Compound, Space group, System, Functional, Result
Li4CaBi2, "R-3m, No. 166", "temperature: 600, doping: 20", r2SCAN meta-GGA, "Nv*K* for electrons (n = 10²⁰ cm⁻³, T = 600 K) 5.3; n-type power factor anisotropy at 600 K (best-axis peak over worst-axis value at the same doping) 2.0; Fermi surface complexity factor at 600 K for a hole concentration of 10²⁰ cm⁻³ 1.6; p-type power factor anisotropy at 600 K (best-axis peak over worst-axis value at the same doping) 1.2; two-signed Seebeck coefficient S (T = 600 K) 0 μV/K"
Li4CaAs2, P63/mmc, "temperature: 600, doping: 20", r2SCAN meta-GGA, "Nv*K* for electrons (n = 10²⁰ cm⁻³, T = 600 K) 3.9; n-type power factor anisotropy at 600 K (best-axis peak over worst-axis value at the same doping) 2.2; Fermi surface complexity factor at 600 K for a hole concentration of 10²⁰ cm⁻³ 0.9; p-type power factor anisotropy at 600 K (best-axis peak over worst-axis value at the same doping) 2.1"
As2Te2S, "R-3m, No. 166", "temperature: 600, doping: 20", r2SCAN meta-GGA, "Nv*K* for electrons (n = 10²⁰ cm⁻³, T = 600 K) 3.5; n-type power factor anisotropy at 600 K (best-axis peak over worst-axis value at the same doping) 1.1; Fermi surface complexity factor at 600 K for a hole concentration of 10²⁰ cm⁻³ 8.5; p-type power factor anisotropy at 600 K (best-axis peak over worst-axis value at the same doping) 2.2; two-signed Seebeck coefficient S (T = 600 K) 0 μV/K"